## Cd4ZnTe5 [Imm2]
PET-MAD-S 1.6 (machine-learned potential) results
formation energy per atom: -0.58 eV atom⁻¹

## CaAl2Se4 [I-42m]
HSE06 results
remark: doubtful: it includes the strain energy of another functional's geometry
formation energy per atom: -1.27 eV atom⁻¹

## HgCd4SSe4 [R3m]
r²SCAN results
formation energy per atom: -0.67 eV atom⁻¹

## AgGaP₂S₆ [C2, monoclinic]
rVV10 results
formation energy per atom: -0.40 eV atom⁻¹